DFT results

formula	symmetry	method	first-order pressure coefficient of the electronic gap [meV/GPa]	theoretical volume deformation potential of the band gap aV [eV]	theoretical direct band gap deformation potential ∂Eg,dir/∂ln V [eV]	K [GPa]
AgScW2O8	C2/c	r2SCAN meta-GGA	-34.5	4.36	3.96	126